{"formula": "Ca4YbO(BO3)3", "sg": "Cm, monoclinic", "xc": "r2SCAN", "gap slope with pressure [meV/GPa]": 5.3, "calculated gap slope with log volume [eV]": -0.59, "calculated least direct gap slope with log volume [eV]": -1.00, "log moment slope with log volume": 0.01, "hydrostatic bulk modulus [GPa]": 111}
{"formula": "Zr2AuZn", "sg": "P4/mmm, tetragonal", "xc": "r2SCAN", "mean Bader charge (Zr) [e]": 1.23, "mean Bader charge (Au) [e]": -1.37, "mean Bader charge (Zn) [e]": -1.08}
{"formula": "Ba3Pt2Sb4", "sg": "C2/m, monoclinic", "xc": "r2SCAN+rVV10", "plasma frequency [eV]": 2.28, "rms Fermi velocity [×10⁵ m/s]": 4.05, "resistivity times mean free path [×10⁻¹⁶ Ω m²]": 40.5, "lowest plasma frequency [eV]": 1.67, "highest plasma frequency [eV]": 2.88, "resistivity times mean free path along best axis [×10⁻¹⁶ Ω m²]": 26.1}
{"formula": "Sr2Co3RuGe4", "sg": "P-4m2, tetragonal", "xc": "r2SCAN", "magnetic moment [μB/atom]": 0.00}
{"formula": "Dy4PdGa12", "sg": "Im-3m, cubic", "xc": "r2SCAN", "volume [Å³/atom]": 18.4}
{"formula": "K2PuCl5", "sg": "Pnma, orthorhombic", "xc": "HSE06", "calculated band gap [eV]": 3.43}
{"formula": "Rb3Tl2Cl3F2", "sg": "I4/mmm, tetragonal", "xc": "r2SCAN+rVV10", "hole mass (in the ab plane) [m_e]": 3.3, "hole mass (along c) [m_e]": 6.3}
{"formula": "Y4C2BiS", "sg": "P-6m2, hexagonal", "xc": "r2SCAN", "permittivity at 633 nm (ε1)": 4.9, "permittivity at 633 nm (ε2)": 9.4}